HSE06 on r2SCAN geometries gives a Ga atom (bonded to 4 O; to 5 O without the defect; 1.85 Å from the defect) at an O vacancy (charge 0; the missing O was bonded to 2 Ga and 2 Zn; nearest metals Zn at 1.6 Å, Zn at 1.6 Å, Ga at 1.9 Å, Ga at 2.5 Å and Ga at 3.5 Å) in amorphous Ga-Zn-O with Ga:Zn = 2:1 (remark: such values missed their lab check; a learned potential made the glass) a nuclear quadrupole coupling constant C_Q of ⁷¹Ga of -29.0 MHz. LAK on r2SCAN geometries predicts that a Ga atom (bonded to 4 O and 1 H; to 4 O without the defect; 1.63 Å from the defect) at an O vacancy holding one H (charge -1; as H on metal; the missing O was bonded to 3 Ga; nearest metals Ga at 1.6 Å, Ga at 1.8 Å, Ga at 2.5 Å, Ga at 3.4 Å and Ga at 3.6 Å) in amorphous In-Ga oxide (In:Ga = 1:5) (remark: such values missed their lab check; a learned potential made the glass; metals trap two of the electrons, and in HSE06 such forms are almost never as stable as charge +1) has a nuclear quadrupole coupling constant C_Q of ⁷¹Ga of 12.2 MHz. HSE06 on r2SCAN geometries gives a Ga atom (bonded to 4 O at 1.82 to 1.91 Å) (the highest in coupling of 3 such) in amorphous In-Ga-O with In:Ga = 1:1 (defect-free, quenched sample 6) (remark: such values missed their lab check; a learned potential made the glass) a nuclear quadrupole coupling constant C_Q of ⁷¹Ga of 17.2 MHz. HSE06 on r2SCAN geometries gives a Ga atom (bonded to 6 O; 3.69 Å from the defect) at interstitial H (charge -1; as a hydroxyl; nearest metals Ga at 2.4 Å, Ga at 2.5 Å, Ga at 2.6 Å, Ga at 3.1 Å and Ga at 3.2 Å) in amorphous Ga-Zn-O with Ga:Zn = 5:1 (remark: such values missed their lab check; a learned potential made the glass; metals trap two of the electrons; includes a lasting rearrangement of the glass) a nuclear quadrupole coupling constant C_Q of ⁷¹Ga of 20.2 MHz. LAK on r2SCAN geometries gives a Ga atom (with a share of the trapped electrons; neighbours O at 1.91, 1.91 and 1.94 Å; nearest metal Ga at 2.45 Å; 1.66 Å from the defect) at an O vacancy holding one H (charge -1; as H on metal; the missing O was bonded to 3 Ga; nearest metals Ga at 1.5 Å, Ga at 1.7 Å, Ga at 2.0 Å, Ga at 3.1 Å and Ga at 3.3 Å) in a-Ga$_2$O$_3$ (remark: such values missed their lab check; a learned potential made the glass; metals trap two of the electrons) a nuclear quadrupole coupling constant C_Q of ⁷¹Ga of -25.1 MHz and an electric field gradient asymmetry parameter of 0.47. HSE06 on r2SCAN geometries predicts that a Ga atom (bonded to 5 O; 3.43 Å from the defect) at an O vacancy holding one H (charge +1; as H on metal; the missing O was bonded to 2 In and 1 Ga; nearest metals Ga at 1.7 Å, In at 2.1 Å, In at 2.3 Å, Ga at 3.4 Å and Ga at 3.5 Å) in amorphous In-Ga oxide (In:Ga = 1:2) (remark: such values missed their lab check; a learned potential made the glass) has a nuclear quadrupole coupling constant C_Q of ⁷¹Ga of 22.0 MHz. r2SCAN meta-GGA predicts that a Ga atom (bonded to 5 O; 3.47 Å from the defect) at an O vacancy holding one H (charge +1; as H on metal; the missing O was bonded to 4 Zn; nearest metals Zn at 1.7 Å, Zn at 1.9 Å, Zn at 2.1 Å, Zn at 2.4 Å and Zn at 3.4 Å) in amorphous Ga-Zn oxide (Ga:Zn = 1:2) (remark: such values missed their lab check; a learned potential made the glass) has a nuclear quadrupole coupling constant C_Q of ⁷¹Ga of 21.0 MHz and an electric field gradient asymmetry parameter of 0.48. HSE06 on r2SCAN geometries gives a Ga atom (bonded to 5 O; 3.60 Å from the defect) at an O vacancy (charge +2; the missing O was bonded to 2 In and 1 Ga; nearest metals Ga at 2.0 Å, In at 2.0 Å, In at 2.5 Å, In at 3.4 Å and In at 3.4 Å) in amorphous In-Ga-O with In:Ga = 2:1 (remark: such values missed their lab check; a learned potential made the glass) a nuclear quadrupole coupling constant C_Q of ⁷¹Ga of 15.3 MHz. HSE06 on r2SCAN geometries predicts that a Ga atom (bonded to 5 O; 3.78 Å from the defect) at an O vacancy holding one H (charge +1; as H on metal; the missing O was bonded to 2 Ga and 1 Zn; nearest metals Ga at 1.8 Å, Ga at 2.7 Å, Zn at 3.0 Å, Zn at 3.5 Å and Ga at 3.6 Å) in amorphous Ga-Zn-O with Ga:Zn = 1:1 (remark: such values missed their lab check; a learned potential made the glass) has a nuclear quadrupole coupling constant C_Q of ⁷¹Ga of -20.7 MHz. HSE06 on r2SCAN geometries gives a Ga atom (bonded to 4 O at 1.84 to 1.92 Å) in a-InGaZnO$_4$ obtained at a quenching rate of 3 K ps⁻¹ (defect-free, quenched sample 6) (remark: such values missed their lab check; a learned potential made the glass) a nuclear quadrupole coupling constant C_Q of ⁷¹Ga of 12.2 MHz. HSE06 on r2SCAN geometries gives a Ga atom (bonded to 5 O at 1.91 to 2.01 Å) in amorphous In-Ga-Zn oxide (In:Ga:Zn = 3:2:1) (defect-free, quenched sample 5) (remark: such values missed their lab check; a learned potential made the glass) a nuclear quadrupole coupling constant C_Q of ⁷¹Ga of 18.7 MHz. HSE06 on r2SCAN geometries predicts that a Ga atom (bonded to 4 O; 2.40 Å from the defect) at interstitial H (charge -1; as H on metal; nearest metals Ga at 1.5 Å, Ga at 2.4 Å, Ga at 2.8 Å, Ga at 3.1 Å and Ga at 3.3 Å) in amorphous In-Ga-Zn-O (In:Ga:Zn = 2:3:1) (remark: such values missed their lab check; a learned potential made the glass; usually not the lowest form at this charge; includes a lasting rearrangement of the glass) has a nuclear quadrupole coupling constant C_Q of ⁷¹Ga of 19.8 MHz. r2SCAN meta-GGA predicts that a Ga atom (bonded to 4 O and 1 H; to 4 O without the defect; 1.75 Å from the defect) at an O vacancy with one H 3.9 Å away (charge -1; as H on metal; the missing O was bonded to 1 In, 2 Ga and 1 Zn; the metals nearest to the vacant site are Ga at 1.8 Å, In at 2.0 Å, In at 2.2 Å, Zn at 2.5 Å and In at 3.2 Å) in amorphous In-Ga-Zn oxide (In:Ga:Zn = 1:2:1) (remark: such values missed their lab check; a learned potential made the glass; the structure isn't a minimum in HSE06; metals trap two of the electrons, and in HSE06 such forms are almost never as stable as charge +1) has a nuclear quadrupole coupling constant C_Q of ⁷¹Ga of 11.6 MHz and an electric field gradient asymmetry parameter of 0.57. HSE06 on r2SCAN geometries predicts that a Ga atom (bonded to 4 O; 2.86 Å from the defect) at an O vacancy holding one H (charge +1; as H on metal; the missing O was bonded to 2 Ga and 1 Zn; nearest metals Ga at 1.8 Å, Ga at 1.9 Å, Zn at 2.2 Å, Ga at 2.9 Å and Zn at 3.4 Å) in amorphous In-Ga-Zn-O (In:Ga:Zn = 1:3:2) (remark: such values missed their lab check; a learned potential made the glass) has a nuclear quadrupole coupling constant C_Q of ⁷¹Ga of 25.2 MHz.